First-principles data

We ran HSE06 ΔSCF on r²SCAN geometries on a metal with a share of the trapped electrons at an O vacancy (charge 0) in amorphous InGaZnO4 of low density (4.75 g/cm³) (remark: not checked against measurements; a learned potential made the glass; some sites aren't minima in HSE06; some sites include a lasting rearrangement of the glass) and found that its In 3d binding energy minus its mean over In atoms in the defect-free film, highest of 32 sites where the atom in question is In is 0.29 eV, its 1σ spread of the In 3d core-level binding-energy shift over 32 sites where that atom is In is 0.37 eV, its average In 3d binding energy shift of the 15 In atoms coordinated by 3 O, with respect to the In average in the defect-free film is -0.20 eV and its average In 3d binding energy shift of the 15 In atoms coordinated by 4 O, with respect to the In average in the defect-free film is -0.36 eV.